Calculated properties

| crystal | system | method | remark | result |
|---|---|---|---|---|
| decomposition of Al(CH3)2(Cp)* into Al(CH3)2* and (Cp)* on Al/Ir-terminated IrAl(110) | - | optB88-vdW//rev-vdW-DF2 | the same calculation in rev-vdW-DF2 missed its lab check; an adsorbate's ring lies on the surface, and has nearly left its metal | reaction barrier measured from the adsorbed reactant 0.49 eV |
| bare Si0.5Ge0.5(100) slab with surface dimers buckled in a p(2 × 2) pattern | Si atom (bonded to 3 Cl and Si) of intact adsorbed Si2Cl6, surface coverage 0.82 nm⁻² | r2SCAN on r2SCAN+rVV10 geometries | one random arrangement of the alloy; at best metastable, as a reacted form is lower | initial-state Bader charge of Si (no core hole) 1.66 e; Bader charge on Si in the core-hole state, including the charge of the hole 1.25 e; Bader electrons gained by the adsorbate upon core-hole creation (overestimates the charge transfer) 0.41 |